First-principles data

Compound; Case; Method; Remark; Electron affinity of the P+ face measured from the bulk E_C [eV]; Bulk-referenced electron affinity (negative polarization face) [eV]
freestanding (101)-oriented HfO2 thin film 8 cation layers thick, cut from the ferroelectric orthorhombic Pca2_1 phase; polar axis c, with 2 × (F⁻ added on the positive face and O replaced by F on the negative face) per 36 Å² cell; r2SCAN+rVV10; "not checked against measurements; it may have no barrier to the lower form; only metastable; the k-mesh can miss a band edge"; 2.48; 2.01